amorphous HfO₂ with 6.7 × 10¹⁴ F atoms/cm², reaction MoO2Cl2 → MoO2Cl* + Cl* (with one of the surface's O pulled off it and onto the Mo in the product's settled form), 1.19 nm² supercell; rev-vdW-DF2//r2SCAN+rVV10 (remark: not checked against measurements; one patch of a glass that a learned potential made; the slab has a lower form); ΔE, separated reactants → adsorbed products, annealed surface -1.56 eV